DFT results

Crystal  Space group  System  Theory  Calculated band gap [eV]
CdSnO2  P21/m  -  HSE  1.58
ordered Cd0.6Zn0.4S0.4Se0.6(11-20) slab  #160  film thickness 4.1 Å  HSE  3.11